DFT results

- (01-15)-oriented HgReCl<sub>6</sub> surface (R3, #146): r²SCAN+rVV10 (remark: may be polar) surface energy 0.27 J/m²